Q: What does r2SCANh give for Sc8OsAu2 (space group C2/m)?
A: The net magnetic moment μ is 0.00 μB per atom.

Q: What does HSE give for HfTaN3 (space group Pnma)?
A: The net magnetic moment μ is 0.00 μB per atom.

Task: estimate the GGA-PBEsol result for Mo3Si4 (space group I4/mmm).
Answer: net magnetic moment μ 0.00 μB per atom

Task: estimate the r2SCAN+rVV10 result for KSbS2 (space group C2/c).
Answer: net magnetic moment μ 0.00 μB per atom

Q: What does r2SCAN+rVV10 give for Na3Au3Bi2 (space group R-3m)?
A: The net magnetic moment μ is 0.00 μB per atom.

Q: What does r²SCAN give for alpha-Ga4GeO8?
A: The net magnetic moment μ is 0.00 μB per atom.

Task: estimate the rev-vdW-DF2 result for DySbTe3 (space group R3m) (remark: 4f moments left out).
Answer: net magnetic moment μ 0.00 μB per atom

Task: estimate the r²SCAN result for Mn9Co8Al18Ge (space group C2/m).
Answer: net magnetic moment μ 0.65 μB per atom

Task: estimate the r²SCAN result for TmNiSb (space group F-43m) (remark: 4f moments left out).
Answer: net magnetic moment μ 0.00 μB per atom

Q: What does r2SCANh give for BaSn3O4 (space group P-62c)?
A: The net magnetic moment μ is 0.00 μB per atom.

Task: estimate the r2SCAN+rVV10 result for Sr2Ca2As2O (space group I4/mmm).
Answer: net magnetic moment μ 0.00 μB per atom

Task: estimate the GGA-PBEsol result for Nb5Se8 (space group C2/m).
Answer: net magnetic moment μ 0.00 μB per atom

Q: What does GGA-PBEsol give for perovskite SrIrO3?
A: The net magnetic moment μ is 0.00 μB per atom.

Q: What does r²SCAN give for CuMgV2O7 (space group P2/c)?
A: The net magnetic moment μ is 0.00 μB per atom.

Task: estimate the r2SCAN+U result for fresnoite-type Tl2V3O8 (remark: the magnetic order is undecided).
Answer: net magnetic moment μ 0.08 μB per atom

Q: What does rev-vdW-DF2 give for AlAsO3 (space group R-3)?
A: The net magnetic moment μ is 0.00 μB per atom.

Task: estimate the r²SCAN result for FePt5Ga2 (space group Cmmm).
Answer: net magnetic moment μ 0.00 μB per atom

Task: estimate the r2SCAN+rVV10 result for BaPt4Ge2 (space group P42/mnm).
Answer: net magnetic moment μ 0.00 μB per atom

Q: What does r²SCAN give for FeB-type TiSi (space group Pnma)?
A: The net magnetic moment μ is 0.00 μB per atom.

Q: What does r2SCANh give for LuBi3Nb12O36 (space group Cm)?
A: The net magnetic moment μ is 0.00 μB per atom.

Q: What does r²SCAN give for Hf4AlN2 (space group Cmcm)?
A: The net magnetic moment μ is 0.00 μB per atom.

Q: What does GGA-PBEsol give for Rb3BaNb4(PO4)8 (space group C2/m) (remark: the magnetic order is undecided)?
A: The net magnetic moment μ is 0.02 μB per atom.

Task: estimate the r2SCAN+rVV10 result for SrGeSe2 (space group P21/c).
Answer: net magnetic moment μ 0.00 μB per atom

Task: estimate the r2SCAN+rVV10 result for La3InTe2 (space group Immm).
Answer: net magnetic moment μ 0.00 μB per atom